Computed values

HISS+SOC predicts that the (110) SnPtO4 surface (space group I41md) (11.6 Å thick layer) (remark: doubtful: it includes the strain energy of another functional's geometry) has a surface energy of 1.9 J/m2.

rSCAN predicts that the (110) MgAgP surface (space group F-43m) (10.7 Å thick layer) (remark: doubtful: it includes the strain energy of another functional's geometry) has a surface energy of 0.8 J/m2.

PET-OMat-S (machine-learned potential) gives the (111) NbW surface (space group Fd-3m) (7.4 Å thick layer) a surface energy of 2.7 J/m2.

rev-vdW-DF2 predicts that the (100) PtIn5 surface (space group I4/mcm) (3.5 Å thick layer) (remark: doubtful: it includes the strain energy of another functional's geometry) has a surface energy of 0.7 J/m2.

optB86b-vdW gives the (001) orthorhombic TlO4Cl surface (space group Pnma) (11.2 Å thick layer) (remark: doubtful: it includes the strain energy of another functional's geometry) a surface energy of 0.2 J/m2.

r2SCAN predicts that the (110) high-pressure orthorhombic iron tetraphosphide surface (8.9 Å thick layer) has a surface energy of 1.3 J/m2.

HSE06 gives the (11-20) La2Pd2SiAs surface (space group P-6m2) (6.4 Å thick layer) (remark: doubtful: it includes the strain energy of another functional's geometry) a surface energy of 1.3 J/m2.

r2SCAN+SOC gives the (110) Ti2NbIn surface (space group P4/mmm) (9.4 Å thick layer) a surface energy of 1.8 J/m2.

r2SCAN predicts that the (100) HfTiN2 surface (space group C2/m) (4.6 Å thick layer) has a surface energy of 3.0 J/m2.

PET-MAD-S 1.6 (machine-learned potential) gives the (100) W3Si4 surface (space group I4/mmm) (6.3 Å thick layer) a surface energy of 3.0 J/m2.

r2SCAN+rVV10 gives the (11-20) surface of NiCu4Al2 (space group R3m) (4.0 Å film) a surface energy of 1.9 J/m2.

r2SCAN predicts that the (11-20) surface of TlCdCrCl6 (space group P312) (9.7 Å film) has a surface energy of 0.3 J/m2.

HSE12s predicts that the (100) YPt2Cu2 surface (space group I4/mmm) (5.6 Å thick layer) (remark: doubtful: it includes the strain energy of another functional's geometry) has a surface energy of 1.6 J/m2.

PBEsol gives the (10-10) V2Mo3Cr4 surface (space group P-3m1) (14.5 Å thick layer) a surface energy of 3.5 J/m2.

vdW-DF-cx gives the (100) YZrAs surface (space group P4/nmm) (6.1 Å thick layer) (remark: doubtful: it includes the strain energy of another functional's geometry) a surface energy of 1.7 J/m2.

SevenNet-l3i5 (machine-learned potential) gives a (010) slab of USi (uranium monosilicide) (space group Pnma) (7.0 Å thick layer) a surface energy of 1.2 J/m2.

HSE06 predicts that the (110) Mg2Hf2Ti surface (space group I4/mmm) (8.5 Å thick layer) (remark: doubtful: it includes the strain energy of another functional's geometry) has a surface energy of 1.5 J/m2.

r2SCAN predicts that the (110) surface of HfPd2Ag (space group P4/mmm) (7.2 Å film) has a surface energy of 1.5 J/m2.

WC gives the (100) surface of SrLa5Ag6 (space group Cmmm) (8.0 Å film) (remark: doubtful: it includes the strain energy of another functional's geometry) a surface energy of 0.9 J/m2.

HSE06 predicts that a (110) slab of LaSb (lanthanum antimonide) (space group P4/mmm) (8.8 Å thick layer) (remark: doubtful: it includes the strain energy of another functional's geometry) has a surface energy of 0.7 J/m2.

PBEsol predicts that the (110) Ti5WMn4 surface (space group P4/mmm) (6.3 Å thick layer) has a surface energy of 2.7 J/m2.

HSE06 predicts that the (11-20) surface of Au3Ag2In (space group P-6m2) (7.4 Å film) (remark: doubtful: it includes the strain energy of another functional's geometry) has a surface energy of 0.7 J/m2.

HSE12s predicts that the (101) scheelite-type lutetium orthovanadate surface (space group I41/a) (9.0 Å thick layer) (remark: doubtful: it includes the strain energy of another functional's geometry) has a surface energy of 1.0 J/m2.

HSE06 predicts that the (10-10) YbZnSn surface (space group P63mc) (11.9 Å thick layer) (remark: doubtful: it includes the strain energy of another functional's geometry) has a surface energy of 1.3 J/m2.

PET-OMat-S (machine-learned potential) predicts that the (100) CaZrV2O8 surface (space group I-4m2) (10.5 Å thick layer) has a surface energy of 0.4 J/m2.

PBEsol predicts that the (101) surface of Ni2TlSe2 (space group I4/mmm) (7.3 Å film) has a surface energy of 0.5 J/m2.

HSE06 predicts that the (110) Pt5Cu surface (space group C2/m) (5.3 Å thick layer) (remark: doubtful: it includes the strain energy of another functional's geometry) has a surface energy of 2.0 J/m2.

LDA predicts that the (110) Y8Ag2Ga surface (space group C2/m) (9.8 Å thick layer) (remark: doubtful: it includes the strain energy of another functional's geometry) has a surface energy of 1.4 J/m2.

MS1 gives the (100) BaPt2Al2 surface (space group P4/nmm) (4.4 Å thick layer) (remark: doubtful: it includes the strain energy of another functional's geometry) a surface energy of 0.8 J/m2.

PET-MAD-S 1.6 (machine-learned potential) predicts that the (010) MgCdSeTe surface (space group Cc) (8.8 Å thick layer) has a surface energy of 0.4 J/m2.

HSE06 predicts that a (100) slab of Zn3Sb2 (trizinc diantimonide) (space group P-1) (12.7 Å thick layer) (remark: doubtful: it includes the strain energy of another functional's geometry) has a surface energy of 0.3 J/m2.

HSE06 predicts that the (110) surface of IrRhGe4 (space group I41/amd) (6.2 Å film) (remark: doubtful: it includes the strain energy of another functional's geometry) has a surface energy of 1.1 J/m2.